Computed values

| Crystal | Space group | Case | Method | Lattice thermal conductivity within one 100 nm grain (a) [W/(m K)] | Lattice thermal conductivity within one 100 nm grain (b) [W/(m K)] | Lattice thermal conductivity within one 100 nm grain (c) [W/(m K)] |
|---|---|---|---|---|---|---|
| CaSiP2 | P4_12_12, no. 92 | for T = 600 K | DFT (r2SCAN) | 1.2 | 1.2 | 0.91 |
| orthorhombic SmMnO3 | - | for T = 300 K | r2SCAN+U | 3.6 | 5.4 | 4.0 |